compound; space group; theory; result; measured
monoclinic Cu₂Co₃O₅; Pc, no. 7; r2SCAN+U; "G 63 GPa; E-modulus 169 GPa"; -
cubic Mn₂RuGa; F4̄3m, no. 216; r²SCAN; "largest atom-resolved magnetic moment 3.70 Bohr magnetons; saturation magnetisation μ_0M_s 0.00 T; abs((N_↑ − N_↓)/(N_↑ + N_↓)) at E_F 0.00 %"; Mn2RuGa (C1b, F-43m): saturation magnetisation = 0.093 T (film on MgO)
orthorhombic TiMo₂N₄; Pnnm, no. 58; r²SCAN; "mass per unit volume 6.70 g cm⁻³; E_hull (compound itself excluded from the hull) -92 meV/atom; cohesion energy 6.05 eV per atom; D(E_F) 0.04 per eV per atom"; -
Mg2SnO4; I4/mmm; r2SCAN+rVV10; theoretical minimum vertical gap between the valence and conduction bands 3.43 eV; -